Calculated properties

formula	symmetry	case	theory	scalar surface stress ½ Tr f (positive if tensile) [N/m]
Ag₂GeHgS₄(010) surface	Pc, monoclinic	outermost layer 2 S, subsurface AgHg	r²SCAN	0.3
La4GeAsSe2	P2/m	(100) surface, ending in half a plane of Se over 2 La	r2SCAN+rVV10	-0.3